Calculated properties

When a top Hf atom (originally bonded to 4 O and 3 Cl) carrying 3 tfac (the surface has 3 Cl fewer; tfac = trifluoroacetylacetonate) on chlorinated m-HfO2(-111), Cl areal density 9.2 × 10¹⁴ cm⁻² (A = 1.31 nm² per surface cell) is calculated with r²SCAN+rVV10 (remark: crowded by its periodic images; includes the strain of a crowded layer), the Bader charge of the Hf atom is 2.75 e, the Q_Bader(ligands, total) is -2.03 e, the outward atomic displacement of Hf is 2.57 Å, the minimum bond length of the Hf atom to the surface is 2.05 Å and the number of unbroken bonds between the Hf atom and the surface is 2.
We ran r²SCAN+rVV10 on a top Hf atom (originally bonded to 6 F) carrying 2 tfac (the surface has 2 F fewer; tfac = trifluoroacetylacetonate) on HfF4(100) (1.52 nm² cell) (remark: a state may be metastable) and found that its Bader charge of the Hf atom is 2.92 e, its Q_Bader(ligands, total) is -1.23 e, its outward atomic displacement of Hf is -0.01 Å, its minimum bond length of the Hf atom to the surface is 2.05 Å and its number of unbroken bonds between the Hf atom and the surface is 5.